Calculated properties

Si (elemental silicon), substitutional Ge atom complexed with a substitutional Te atom, charge +1, spin 1/2, about C3v symmetry, nucleus: Ge with 3 Si at 2.37 to 2.38 Å and 1 Te at 2.73 Å, part of the defect and with the most spin; DD-PBE0 on HSE06 geometries (remark: probably depends on the cell's size; sensitive to the k-mesh; rough, as it's sensitive to the k-mesh; the isotropic part lacks core polarization); isotropic hyperfine coupling A_iso of the ⁷³Ge nucleus: -1.11 MHz; ⁷³Ge dipolar hyperfine constant T (A∥ = a_iso + 2T): -4.21 MHz